Computed values

HSE06 gives GaCu2Ca (No. 166) a volume of 20 Å³/atom.
HSE06 predicts that Al7PAs2Sb4 (No. 160) (pressurized to 6 GPa) has a volume of 24 Å³/atom.
PBEsol gives RuAsSe (P21) an electron effective mass of 0.66 m_e.
r²SCAN predicts that Ag6InSn (P-6m2) has a density of states within about 0.2 eV of the Fermi level of 0.287 states/eV per atom.
HSE06 predicts that NiRu3W2 (No. 8) (-1.2% (100) biaxial strain) has a calculated band gap of 0.0 eV.
PBEsol gives TiIn2F6 (No. 164) (+2.4% [1-100] uniaxial strain, lateral dimensions fixed) a calculated band gap of 2.6 eV.
HSE06 gives PbCs2Te2 (No. 72) (-2.4% (001) biaxial strain) an electron effective mass of 1.09 m_e.
r²SCAN predicts that TaAg2LiSe4 (No. 82) has a volume of 26 Å³/atom.